First-principles data

the reaction AlH3(N(CH3)3)* → AlH2(N(CH3)3)* + H* on Al/Rh-terminated RhAl(110) precovered with 3.0 CH2CHCH2 per nm², 1.01 nm² cell / harmonic transition-state theory on RPBE//rev-vdW-DF2 (remark: may be too fast, as any rise to the separated fragments isn't counted) / log10(k<sub>f</sub>/s⁻¹) at 200 °C 9.8 / log10(k<sub>f</sub>/s⁻¹) at 300 °C 10.4 / log10(k<sub>f</sub>/s⁻¹) at 400 °C 10.8 / log10 of the reactive sticking probability at 300 °C, assuming no blocking by the layer 0.0
chd* → cyclo[CH<sub>2</sub>CHCHCHCHCH]* + H* over rhodium (111) precovered with 3.0 PF<sub>3</sub> adsorbates per nm², 1.01 nm² cell, chd: 1,3-cyclohexadiene / harmonic transition-state theory on rev-vdW-DF2 (remark: this method missed its lab check on clean surfaces' barriers; the saddle is mainly another motion than the bond's breaking; may be too fast, as any rise to the separated fragments isn't counted) / log10(k<sub>f</sub>/s⁻¹) at 200 °C 9.7 / log10(k<sub>f</sub>/s⁻¹) at 300 °C 10.3 / log10(k<sub>f</sub>/s⁻¹) at 400 °C 10.8
the reaction Al(CH3CH(CH2)CH3)3Cl* + ZrCpCl2* → Al(CH3CH(CH2)CH3)2Cl* + Zr(CH3CH(CH2)CH3)CpCl2* on Al-terminated D023-ZrAl3(110) / harmonic transition-state theory on optB88-vdW//rev-vdW-DF2 (remark: the same calculation in rev-vdW-DF2 missed its lab check on barriers) / log₁₀(k<sub>1</sub>/s⁻¹), forward step, per site with θ = 1 for each adsorbed reactant, T = 200 °C -4.2 / log₁₀(k<sub>1</sub>/s⁻¹), forward step, per site with θ = 1 for each adsorbed reactant, T = 300 °C -1.5 / log₁₀(k<sub>1</sub>/s⁻¹), forward step, per site with θ = 1 for each adsorbed reactant, T = 400 °C 0.5 / base-10 logarithm of the per-site reverse rate constant in s⁻¹ at 300 °C and unit coverages 2.9
the reaction CH3CH2CH2CH* → CH3CH2CH2C* + H* on Mo/Si-terminated tetragonal MoSi2(110) / harmonic transition-state theory on r2SCAN+rVV10//rev-vdW-DF2 (remark: the same calculation in rev-vdW-DF2 missed its lab check on barriers) / log10(k<sub>f</sub>/s⁻¹) at 200 °C 11.0 / log10(k<sub>f</sub>/s⁻¹) at 300 °C 11.4 / log10(k<sub>f</sub>/s⁻¹) at 400 °C 11.7 / base-10 logarithm of the per-site reverse rate constant in s⁻¹ at 300 °C and unit coverages 5.8
decomposition of surface-bound CH<sub>3</sub>CH<sub>2</sub>OH to surface-bound CH<sub>3</sub>CH<sub>2</sub>O and H on Ru(0001) with 4.9 coadsorbed C<sub>2</sub>H<sub>5</sub> per nm², surface cell area 1.02 nm² / harmonic transition-state theory on rev-vdW-DF2 (remark: this method missed its lab check on clean surfaces' barriers; the layer has a lower arrangement that the search missed; the layer rearranges into a lower form than its reference; the search may have missed a lower arrangement of the layer) / log10(k<sub>f</sub>/s⁻¹) at 200 °C 9.9 / log10(k<sub>f</sub>/s⁻¹) at 300 °C 10.4 / log10(k<sub>f</sub>/s⁻¹) at 400 °C 10.8 / base-10 logarithm of the per-site reverse rate constant in s⁻¹ at 300 °C and unit coverages 5.8
CH<sub>3</sub>CCH<sub>3</sub>* → CH<sub>3</sub>CCH<sub>2</sub>* + H* on Al/Cu-terminated θ-CuAl<sub>2</sub>(101) / harmonic transition-state theory on rev-vdW-DF2 (remark: this method missed its lab check on barriers) / log10(k<sub>f</sub>/s⁻¹) at 200 °C 3.7 / log10(k<sub>f</sub>/s⁻¹) at 300 °C 5.3 / log10(k<sub>f</sub>/s⁻¹) at 400 °C 6.4 / base-10 logarithm of the per-site reverse rate constant in s⁻¹ at 300 °C and unit coverages 3.5
OCCH<sub>2</sub>CC(O)O(ads) → CCH<sub>2</sub>CC(O)O(ads) + O(ads) on the Ir(100) surface / harmonic transition-state theory on RPBE//rev-vdW-DF2 / log10(k<sub>f</sub>/s⁻¹) at 200 °C -0.6 / log10(k<sub>f</sub>/s⁻¹) at 300 °C 1.6 / log10(k<sub>f</sub>/s⁻¹) at 400 °C 3.2 / base-10 logarithm of the per-site reverse rate constant in s⁻¹ at 300 °C and unit coverages 3.1
the reaction HCHO* → HCO* + H* on Mo(110) precovered with 2.3 (Cp) per nm², 1.75 nm² cell / harmonic transition-state theory on rev-vdW-DF2 (remark: this method missed its lab check on clean surfaces' barriers) / log10(k<sub>f</sub>/s⁻¹) at 200 °C 10.6 / log10(k<sub>f</sub>/s⁻¹) at 300 °C 11.1 / log10(k<sub>f</sub>/s⁻¹) at 400 °C 11.4 / base-10 logarithm of the per-site reverse rate constant in s⁻¹ at 300 °C and unit coverages 6.7
AlCl* + H* → Al* + HCl* on Al/Ru-terminated RuAl(110) / harmonic transition-state theory on r2SCAN+rVV10//rev-vdW-DF2 (remark: the same calculation in rev-vdW-DF2 missed its lab check on barriers; the path's real top is probably higher; only an estimate, as no saddle converged; the slab's lower magnetic state isn't used) / log₁₀(k<sub>1</sub>/s⁻¹), forward step, per site with θ = 1 for each adsorbed reactant, T = 200 °C -13.8 / log₁₀(k<sub>1</sub>/s⁻¹), forward step, per site with θ = 1 for each adsorbed reactant, T = 300 °C -8.8 / log₁₀(k<sub>1</sub>/s⁻¹), forward step, per site with θ = 1 for each adsorbed reactant, T = 400 °C -5.3 / base-10 logarithm of the per-site reverse rate constant in s⁻¹ at 300 °C and unit coverages 10.1
decomposition of Al(Me-amd)(CH<sub>3</sub>)<sub>2</sub>* to Al(CH<sub>3</sub>)<sub>2</sub>* + Me-amd* on the (0001) face of Co, Me-amd: N,N'-dimethylacetamidinate / harmonic transition-state theory on optB88-vdW//rev-vdW-DF2 (remark: the same calculation in rev-vdW-DF2 missed its lab check on barriers) / log10(k<sub>f</sub>/s⁻¹) at 200 °C 10.0 / log10(k<sub>f</sub>/s⁻¹) at 300 °C 10.6 / log10(k<sub>f</sub>/s⁻¹) at 400 °C 11.0 / base-10 logarithm of the per-site reverse rate constant in s⁻¹ at 300 °C and unit coverages 12.5 / log10 of the probability of reaction per surface impingement from the gas at 300 °C 0.0
reaction SiH4* + Cl* → SiH3* + HCl* on Si-terminated PtSi(011) (axes b < a < c) precovered with 6.3 Cl per nm², surface cell area 1.58 nm² / harmonic transition-state theory on optB88-vdW//rev-vdW-DF2 (remark: the same calculation in rev-vdW-DF2 missed its lab check on clean surfaces' barriers; the layer rearranges into a higher form than its reference, and a lower one may exist; only an estimate, as no saddle converged) / log₁₀(k<sub>1</sub>/s⁻¹), forward step, per site with θ = 1 for each adsorbed reactant, T = 200 °C 1.9 / log₁₀(k<sub>1</sub>/s⁻¹), forward step, per site with θ = 1 for each adsorbed reactant, T = 300 °C 3.4 / log₁₀(k<sub>1</sub>/s⁻¹), forward step, per site with θ = 1 for each adsorbed reactant, T = 400 °C 4.5
the reaction SiH3CH3* → CH3* + SiH3* on Co/Si-terminated CoSi(100) precovered with 3.4 CO per nm², 1.17 nm² cell / harmonic transition-state theory on r2SCAN+rVV10//rev-vdW-DF2 (remark: the same calculation in rev-vdW-DF2 missed its lab check on clean surfaces' barriers; the slab's lower magnetic state isn't used) / log10(k<sub>f</sub>/s⁻¹) at 200 °C 0.3 / log10(k<sub>f</sub>/s⁻¹) at 300 °C 2.5 / log10(k<sub>f</sub>/s⁻¹) at 400 °C 4.0 / base-10 logarithm of the per-site reverse rate constant in s⁻¹ at 300 °C and unit coverages 0.8 / log10 of the reactive sticking probability at 300 °C, assuming no blocking by the layer -0.2
Si<sub>2</sub>H<sub>6</sub>* → SiH<sub>3</sub>SiH<sub>2</sub>* + H* elementary reaction on Si-terminated IrSi ((011) facet, axes b < a < c) with an Cl precoverage of 8.9 per nm², surface cell area 1.57 nm² / harmonic transition-state theory on RPBE//rev-vdW-DF2 (remark: the reactant is unbound in this method, so this means little) / log10(k<sub>f</sub>/s⁻¹) at 200 °C -9.6 / log10(k<sub>f</sub>/s⁻¹) at 300 °C -6.2 / log10(k<sub>f</sub>/s⁻¹) at 400 °C -3.8
reaction acac* → CH3C(CH)O* + CH3CO* on Al-terminated NiAl(100), acac: acetylacetonate / harmonic transition-state theory on optB88-vdW//rev-vdW-DF2 (remark: the same calculation in rev-vdW-DF2 missed its lab check on barriers; the barrier may be too low, as DFT didn't follow the whole path) / log10(k<sub>f</sub>/s⁻¹) at 200 °C 9.3 / log10(k<sub>f</sub>/s⁻¹) at 300 °C 10.1 / log10(k<sub>f</sub>/s⁻¹) at 400 °C 10.8 / base-10 logarithm of the per-site reverse rate constant in s⁻¹ at 300 °C and unit coverages 3.8
COOH* → CO<sub>2</sub>* + H* on Si-terminated ZrSi<sub>2</sub>(021) (c < a < b) / harmonic transition-state theory on optB88-vdW//rev-vdW-DF2 (remark: the same calculation in rev-vdW-DF2 missed its lab check on barriers) / log10(k<sub>f</sub>/s⁻¹) at 200 °C 6.9 / log10(k<sub>f</sub>/s⁻¹) at 300 °C 7.9 / log10(k<sub>f</sub>/s⁻¹) at 400 °C 8.5 / base-10 logarithm of the per-site reverse rate constant in s⁻¹ at 300 °C and unit coverages 4.8
loss of one H atom from adsorbed CH<sub>3</sub>CCC to the Co/Si-terminated CoSi<sub>2</sub>(110) surface, leaving CH<sub>2</sub>CCC* and H* / harmonic transition-state theory on r2SCAN+rVV10//rev-vdW-DF2 (remark: the same calculation in rev-vdW-DF2 missed its lab check on barriers) / log10(k<sub>f</sub>/s⁻¹) at 200 °C 6.9 / log10(k<sub>f</sub>/s⁻¹) at 300 °C 7.9 / log10(k<sub>f</sub>/s⁻¹) at 400 °C 8.6 / base-10 logarithm of the per-site reverse rate constant in s⁻¹ at 300 °C and unit coverages 9.6
reaction Ti(CH<sub>3</sub>CH(CH<sub>3</sub>)O)4* → Ti(CH<sub>3</sub>CH(CH<sub>3</sub>)O)3* + CH<sub>3</sub>CH(CH<sub>3</sub>)O* on Si-terminated C54-TiSi<sub>2</sub>(111) precovered with 13.2 H per nm², surface cell area 1.82 nm² / harmonic transition-state theory on rev-vdW-DF2 (remark: this method missed its lab check on clean surfaces' barriers; the surface itself rearranges; the layer has a lower arrangement that the search missed; the saddle has no imaginary mode on a rigid slab; the search may have missed a lower arrangement of the layer; may include a further rebuilding of the surface; may be too fast, as any rise to the separated fragments isn't counted) / log10(k<sub>f</sub>/s⁻¹) at 200 °C -2.1 / log10(k<sub>f</sub>/s⁻¹) at 300 °C 0.6 / log10(k<sub>f</sub>/s⁻¹) at 400 °C 2.5
dissociation of Mo(NH<sub>2</sub>)(PF<sub>3</sub>)<sub>2</sub>* into Mo(NH<sub>2</sub>)(PF<sub>3</sub>)* and PF<sub>3</sub>* on Mo/N-terminated β-Mo<sub>2</sub>N(001) / harmonic transition-state theory on r2SCAN+rVV10//rev-vdW-DF2 (remark: the same calculation in rev-vdW-DF2 missed its lab check on barriers; an earlier saddle may be higher; only an estimate, as no saddle converged) / log10(k<sub>f</sub>/s⁻¹) at 200 °C 10.5 / log10(k<sub>f</sub>/s⁻¹) at 300 °C 11.1 / log10(k<sub>f</sub>/s⁻¹) at 400 °C 11.5 / base-10 logarithm of the per-site reverse rate constant in s⁻¹ at 300 °C and unit coverages 10.5
reaction Al(C2H5)3* → Al(C2H5)2* + C2H5* on Al/Sc-terminated Al3Sc(111) precovered with 2.5 (MeCp) per nm², surface cell area 2.03 nm² / harmonic transition-state theory on rev-vdW-DF2 (remark: this method missed its lab check on clean surfaces' barriers; the surface itself rearranges; the layer rearranges into a higher form than its reference, and a lower one may exist; may include a further rebuilding of the surface; may be too fast, as any rise to the separated fragments isn't counted) / log10(k<sub>f</sub>/s⁻¹) at 200 °C -0.9 / log10(k<sub>f</sub>/s⁻¹) at 300 °C 1.1 / log10(k<sub>f</sub>/s⁻¹) at 400 °C 2.5
the reaction SiH3SiH* → SiH3* + SiH* on Ni/Si-terminated NiSi(010) (axes b < a < c) / harmonic transition-state theory on rev-vdW-DF2 (remark: this method missed its lab check on barriers; the saddle has no imaginary mode on a rigid slab; the saddle is mainly another motion than the bond's breaking) / log10(k<sub>f</sub>/s⁻¹) at 200 °C 8.1 / log10(k<sub>f</sub>/s⁻¹) at 300 °C 9.0 / log10(k<sub>f</sub>/s⁻¹) at 400 °C 9.6
the reaction SiHBr2* → SiHBr* + Br* on Si-terminated Mo5Si3(110) / harmonic transition-state theory on rev-vdW-DF2 (remark: this method missed its lab check on barriers) / log10(k<sub>f</sub>/s⁻¹) at 200 °C 4.6 / log10(k<sub>f</sub>/s⁻¹) at 300 °C 6.1 / log10(k<sub>f</sub>/s⁻¹) at 400 °C 7.1 / base-10 logarithm of the per-site reverse rate constant in s⁻¹ at 300 °C and unit coverages 2.5
Si<sub>2</sub>Cl<sub>6</sub>(a) → SiCl<sub>2</sub>SiCl<sub>3</sub>(a) + Cl(a) on Si-terminated NiSi<sub>2</sub>(111) predosed to a coverage of 15.6 Ni atoms/nm², surface cell area 1.15 nm² / harmonic transition-state theory on optB88-vdW//rev-vdW-DF2 (remark: the same calculation in rev-vdW-DF2 missed its lab check on clean surfaces' barriers; the saddle is mainly another motion than the bond's breaking; may be too fast, as any rise to the separated fragments isn't counted) / log10(k<sub>f</sub>/s⁻¹) at 200 °C 10.1 / log10(k<sub>f</sub>/s⁻¹) at 300 °C 10.5 / log10(k<sub>f</sub>/s⁻¹) at 400 °C 10.7 / log10 of the probability of reaction per surface impingement from the gas at 300 °C 0.0
the reaction CH3NH2* → CH3* + NH2* on Pt(111) / harmonic transition-state theory on optB88-vdW//rev-vdW-DF2 (remark: the same calculation in rev-vdW-DF2 missed its lab check on barriers) / log10(k<sub>f</sub>/s⁻¹) at 200 °C -10.2 / log10(k<sub>f</sub>/s⁻¹) at 300 °C -6.1 / log10(k<sub>f</sub>/s⁻¹) at 400 °C -3.3 / base-10 logarithm of the per-site reverse rate constant in s⁻¹ at 300 °C and unit coverages -3.4 / log10 of the probability of reaction per surface impingement from the gas at 300 °C -11.1